With HSE06//r2SCAN+rVV10, we obtain for the removal of one surface atom as AlF3(g) on hydroxylated α-Al2O3(0001) with 15.3 bridge-bonded OH per nm², in which 15.3 OH per nm² have been substituted by F (1.37 nm² surface cell) (remark: not checked against measurements; an upper bound) a removal energy at the easiest site found, with any ligands taken from the surface of 3.67 eV.
Calculations on gas-phase MgCl(OH) fragmenting into Mg(OH) and atomic chlorine with PBE0-D3(BJ)//ωB97X-D3(BJ) (remark: not checked against measurements) yield a D_0 of 4.66 eV.
Calculations on a Si vacancy near the SiO2/4H-SiC(0001) and (000-1) interfaces (distance 5.8 Å into the 4H-SiC layer from interface 1, 4H-SiC Si-face (0001) / SiO2, site with 4 bonds to C) with r2SCAN meta-GGA (remark: one site in one model; a metastable level in HSE06; the defect moves or rebonds away from this site; the same calculation in HSE06 missed its lab check) yield a 0/-1 CTL referenced to the 4H-SiC VBM of 1.77 eV.
With rev-vdW-DF2, we obtain for F atom transfer from adsorbed Al(C2H5)2F to the Al-terminated RuAl(100) surface, leaving Al(C2H5)2* (remark: this method missed its lab check) a reaction barrier measured from the adsorbed reactant of 1.00 eV and an E_TS − E(gas-phase reactant) of -1.08 eV.
Calculations on an O atom (bonded to 1 In, 1 Ga and 1 Zn; 2.71 Å from the defect) at an O vacancy (charge +2; the missing O was bonded to 1 In, 1 Ga and 1 Zn; nearest metals Zn at 2.3 Å, In at 3.3 Å, Ga at 3.3 Å and In at 3.6 Å) in low-density a-InGaZnO4 (ρ = 4.75 g/cm³) with r2SCAN meta-GGA (remark: not checked against measurements; a learned potential made the glass; without the cell's charged background, about 0.2 eV higher per unit of positive charge; with the core hole its sign may differ) yield an O 1s BE shift (initial state only) vs. mean O BE of the defect-free film of 0.24 eV and a change in the atom's initial-state O 1s binding energy on introducing the defect of 0.47 eV.
With a collision-limit estimate on r2SCAN-D4//PBE0-D3(BJ) with Lindemann falloff, we obtain for the gas-phase reaction Co(EtCp)2 → Co(EtCp) + EtCp (remark: not checked against measurements; a ground state's spin is unsure) an upper bound on the rate constant as log10(k/s⁻¹), 300 °C, 100 Pa N2 of -14.1.
With ωB97M-V//ωB97X-D3(BJ), we obtain for the gas-phase dissociative electron attachment e⁻ + GeH3(SMe) → GeH2(SMe)⁻ + H (remark: not checked against measurements) a thermodynamic threshold (T = 0 K) of 1.39 eV.
Calculations on Fe on Si's site in 3C-SiC (space group F-43m) (neutral, 1e20 defects/cm³) with r2SCAN + T-matrix and Boltzmann transport (remark: this method missed its lab check; may not be converged in the phonon mesh) yield a LTC at 300 K with the defect modelled solely by its mass difference ΔM of 323 W/mK and a κ_L (300 K, defect IFC perturbation only) of 415 W/mK.
Calculations on a free-standing (101) film of 8 cation layers cut from polar orthorhombic (Pca21) HfO2 (polar axis c, with 1 × (F⁻ added on the positive face and O replaced by F on the negative face) per 36 Å² cell) with r2SCAN+rVV10 (remark: not checked against measurements) yield a mean bond length of F bound to 1 cation (at the polarization's negative face) of 1.91 Å, a mean Bader charge of F bound to 1 cation (at the polarization's negative face) of -0.70 e, an average bond length of 3-fold coordinated O at the negative polar surface of 2.11 angstrom and a mean Bader charge on O atoms coordinated to 3 cations on the negatively poled surface of -1.31 e.
Calculations on V_O + N near the interface of a-HfO2 on a-In3GaZn2O8 (distance from interface 1 into the amorphous In3GaZn2O8: 6.4 Å) with r2SCAN meta-GGA (remark: one site in one model; one charge is only metastable; the glass itself may hold the carrier; includes a wider rearrangement of the stack; the same calculation in HSE06 missed its lab check) yield an E(+2/+1) − E_V, with E_V of amorphous In3GaZn2O8 of 1.43 eV.
With DD-PBE0 on HSE06 geometries, we obtain for the O interstitial paired with a Si vacancy defect (O_i–v_Si) in beta-silicon nitride (charge -3, spin 1/2, about Cs symmetry, nucleus: O with 1 N at 1.33 Å, part of the defect and with the most spin) a Fermi contact hyperfine coupling a_iso of ¹⁷O of -53.9 MHz, a ¹⁷O anisotropic hfi parameter (A∥ − a)/2 of -104 MHz, a ¹⁷O C_Q of 15.8 MHz and an integrated spin magnetization in the atom's Voronoi volume of 0.606 electrons.
Calculations on a freestanding 0.47 nm (10-10) film of ruthenium (space group P63/mmc) (4 atomic layers thick, both Ru surface layers 0.78 Å above the subsurface layer as cut, current in the [1-210] direction at 300 K) with r2SCAN meta-GGA (remark: not checked against measurements) yield a ballistic-limit G/W of 8.91 G₀/nm, a ballistic electrical conductance divided by cross-section area of 1.47 ×10¹⁵ S/m², a (G_bal/A)/(G_bal/A)_bulk of 1.01 and a σ/σ_bulk in the constant relaxation time approximation with τ = τ_bulk of 0.643.
With r2SCAN+rVV10, we obtain for an isolated slab with 8 metal-atom layers built from bulk P21/c Hf0.5Zr0.5O2 in the (011) orientation (Hf/Zr alternating plane by plane, ε_xx = ε_yy = +1.5%, unpassivated) (remark: not checked against measurements) an interlayer spacing between cation layers 7 and 8 (numbered from the surface with the higher vacuum level) of 1.200 angstrom.
With harmonic transition-state theory on optB88-vdW//rev-vdW-DF2, we obtain for the reaction cyclo[C(CHCH)CHCHCHCH]* → cyclo[C(CHC)CHCHCHCH]* + H* on Mo(110) (remark: the same calculation in rev-vdW-DF2 missed its lab check on barriers) a 200 °C forward rate constant, log10(k/s⁻¹) of 7.5, a 300 °C forward rate constant, log10(k/s⁻¹) of 8.5, a 400 °C forward rate constant, log10(k/s⁻¹) of 9.2 and a lg(k_rev/s⁻¹) at 300 °C, site-normalised, unit coverages of 5.6.
Calculations on YCoC2 (space group Amm2) (r2SCAN-relaxed structure, a < b < c) with HSE06 + Boltzmann transport with a constant mean free path (remark: the same calculation in r2SCAN missed its lab check; the mean Hall coefficient's sign depends on the scattering that is assumed) yield an ordinary Hall coefficient for B ∥ a and ω_cτ ≪ 1 at 295 K (R_H < 0 for electrons) of 11.4 ×10⁻¹⁰ m³/C, an initial slope dρ_H/dB of the ordinary Hall resistivity for B ∥ b at 295 K (negative if electron-like) of -1.65 ×10⁻¹⁰ m³/C, an ordinary Hall coefficient R_0 in the low-field limit (T = 295 K, H ∥ c, negative for electrons) of -19.6 ×10⁻¹⁰ m³/C and an ordinary ⟨R_H⟩ (295 K, B → 0, orientation average) of -3.29 ×10⁻¹⁰ m³/C.
With B2GP-PLYP-D3(BJ)//ωB97X-D3(BJ), we obtain for the gas-phase dissociative ionization e⁻ + HfCl3(acac) → HfCl3 + acac⁺ (rearranged) + 2 e⁻ (acac: acetylacetonato) (remark: not checked against measurements) a thermodynamic threshold (T = 0 K) of 14.11 eV.